First-principles data

r²SCAN gives CoLiN (Pnma, no. 62) a mass per unit volume of 4.39 g cm⁻³, a decomposition energy (negative if stable) of 14 meV/atom and a cohesive energy Ec of 3.95 eV per atom.